First-principles data

r2SCAN meta-GGA gives NiPtGa4 (No. 123) a states at Fermi level with spin-orbit coupling of 0.37 per eV per atom. r2SCAN meta-GGA gives Zr2TaNbGe2 (No. 71) a states at Fermi level with spin-orbit coupling of 0.44 per eV per atom. r2SCAN meta-GGA predicts that Hf6CuAl2 (No. 189) has a states at Fermi level with spin-orbit coupling of 0.74 per eV per atom and a cohesive energy with spin-orbit coupling of 5.52 eV/atom. r2SCAN meta-GGA predicts that Ta2Nb6Mo (No. 2) has a states at Fermi level with spin-orbit coupling of 1.21 per eV per atom.